r²SCAN predicts that 2H-AlP has a volume of 20.5 Å³/atom.
GGA-PBEsol predicts that ordered Ge0.25Si0.75 [R3m] (under biaxial strain of -2% in the (0001) plane) has a volume of 20.1 Å³/atom.
PET-OMat-S (machine-learned potential) gives Ge3Si3N8 [C2] (-1% biaxial strain in the (010) plane) a volume of 10.6 Å³/atom.
GGA-PBEsol gives Hf2InC MAX phase a volume of 17.2 Å³/atom.
r²SCAN gives LuSiGeTaO8 [I-4m2] a volume of 11.3 Å³/atom.
PBE+D3(BJ) predicts that PbSiAs2 [R3m] has a volume of 28.1 Å³/atom.
PET-OMat-S (machine-learned potential) predicts that ReMoS6 [P4/mmm] (P = 4 GPa) has a volume of 24.3 Å³/atom.
GGA-PBE gives Pd3NiCu2B [Fd-3m] a volume of 12.5 Å³/atom.
PET-MAD-S 1.6 (machine-learned potential) predicts that CsKFCl [P4/mmm] has a volume of 32.9 Å³/atom.
GGA-PBE predicts that TiPt3Si3Ge [Pm] (uniaxial strain ε = -1% along [010]) has a volume of 15.9 Å³/atom.
rev-vdW-DF2 gives ordered MoS1.5Se0.5 [P21/m] (under biaxial strain of +1.2% in the (001) plane) a volume of 18.9 Å³/atom.
GGA-PBEsol gives Rb2TaNbO6 [Pm] a volume of 13.3 Å³/atom.